Calculated properties

wurtzite-structured AlN(0001) thin film with ruthenium (0001) top and bottom electrodes shorted together, 8 cation planes thick, hcp Ru strained to fit the film, abrupt single-domain model, with 1/3 H added for each outermost cation at its top interface, polarized toward the top interface, at the interface that the polarization points away from by r2SCAN+rVV10 (remark: not checked against measurements) → areal density of contacts between nitrogen in the film and ruthenium in the electrode 16.0 per nm², min. contact length (film N to electrode Ru) 2.16 Å, avg. contact length, film N to electrode Ru 2.28 Å, areal density of contacts between aluminum in the film and ruthenium in the electrode 20.0 per nm², min. contact length (film Al to electrode Ru) 2.74 Å, avg. contact length, film Al to electrode Ru 2.95 Å